r²SCAN gives Ag2InSc (space group #194) an absorptive part of the interband relative permittivity at 3 eV of 14 and an absorptive part of the interband relative permittivity at 5 eV of 6.4.

r²SCAN gives Mo5RuV6 (space group #71) a CIELAB lightness L* of 82, an a* value of 0.00, a CIELAB b* of 4 and a CIELAB chroma of 4.

r²SCAN gives AuCa4Pd3 (space group #123) a volume of 22 Å3/atom.

r²SCAN gives In8Sr2Zn (space group #123) a second-order elastic constant C11 of 60.9 GPa, a second-order elastic constant C12 of 26.0 GPa, a second-order elastic constant C13 of 29.1 GPa, a second-order elastic constant C33 of 62.0 GPa, a second-order elastic constant C44 of 18.7 GPa and a second-order elastic constant C66 of 20.2 GPa.

r²SCAN gives In5Ga2Sn2 (space group C2/m) an average Bader volume of In of 26.2 Å3, an average Bader volume of Ga of 22.0 Å3 and an average Bader volume of Sn of 30.0 Å3.

r²SCAN gives CuAu2Zn3 (space group Cmmm) an average Bader volume of Cu of 12.8 Å3, an average Bader volume of Au of 19.8 Å3 and an average Bader volume of Zn of 11.8 Å3.

r²SCAN gives ScTa4Ru5 (space group P4/mmm) an unscreened intraband plasma energy of 4.33 eV, a minimum principal-axis bare plasma energy ħω_p,min of 2.68 eV, a lowest plasmon energy of 15.75 eV, a solar-weighted absorptance of an optically thick sample of 44 %, a luminous transmittance of a 10 nm thick film of 20 % and a spectral extent of optical hyperbolicity of 0.00 eV.

r2SCAN+U shifted to the HSE06 gap predicts that Ce2SiO4Te (space group Pbcm) has an a-axis refractive index at 589 nm of 2.38, a n (E ∥ b, λ = 589 nm) of 2.35 and a refractive index along the c axis at 589 nm of 2.32.

r²SCAN gives GaNi4V (space group #12) a 400–700 nm absorption cross section per volume of a sphere in water in the small-particle limit of 10 μm²/μm³ and a 700–1350 nm absorption cross section per volume of a sphere in water in the small-particle limit of 3.6 μm²/μm³.

r2SCAN+rVV10 predicts that NaTl2InCl6 (space group P21/c) has a zz component of the Na electric-field-gradient tensor in its principal axis system of -0.11 ×10²¹ V/m², an EFG asymmetry parameter η at the Na site of 0.12, a magnitude of e²qQ/h at the Na site of 0.275 MHz, a highest pure quadrupole resonance frequency of sodium of 0.138 MHz, a zz component of the Tl electric-field-gradient tensor in its principal axis system of -3.54 ×10²¹ V/m² and an EFG asymmetry parameter η at the Tl site of 0.93.

r2SCAN+rVV10 predicts that GdI (space group #166) has an E_f of -1.1 eV atom⁻¹.

r2SCAN+rVV10 gives H2S (space group #57) an electron effective mass along [010] of 0.33 mₑ, an electron effective mass m_e* along the a direction of 0.68 mₑ and a m_e*[001] of 7.0 mₑ.